Formula  Space group  Method  Resistivity ρ at 300 K [μΩ cm]
zirconium vanadium niobium nitride ZrVNb2N4  P3m1  PBEsol  28.9
Hf2ZrC2N  I4mm  PBEsol  13.4
Ti-Mo compound TiMo3  Fm-3m  PBEsol  7.2
Zr2Pd3Ag  P4mm  r2SCAN  9.4